Hf₂ZrS₄Se₂, Zr-site vanadium in a sheet, 1 in every 4 substituted / r²SCAN+rVV10 (remark: doubtful: it includes the strain energy of another functional's geometry) / energy of substitution: 2.9 eV